First-principles data

Crystal; System; Method; Remark; Shortest Ru-Al bond distance [Å]; Largest bond length d(Ru–Al) [Å]; min. Ru-Ru bond distance [Å]; Maximum Ru–Ru bond length [Å]; Distance from surface Ru to the bonded S atom of the adsorbate [Å]
bare (110) face of RuAl; "surface Ru atom (bonded to 6 Al and 4 Ru, and to S of the adsorbate; 0.1 Å above the adsorbate-free surface's top heavy atom; one of 2 alike) beside intact adsorbed BuSH, coverage 1.00 per nm²"; r²SCAN+rVV10; at best metastable, as a reacted form is lower; 2.58; 2.70; 2.93; 3.07; 2.29